When GaAlAsSb in No. 156 is calculated with LDA, the bulk elastic modulus is 65 GPa.

We ran SevenNet-0+D3(BJ) (machine-learned potential) on Al$_3$GaB$_2$P$_6$ in No. 6 and found that its bulk elastic modulus is 100 GPa.

We ran PET-OMat-S (machine-learned potential) on Pt$_{10}$In$_2$AsP in No. 47 and found that its bulk elastic modulus is 191 GPa.

We ran r2SCAN on ScBi$_2$AlO$_6$ in No. 146 and found that its bulk elastic modulus is 108 GPa.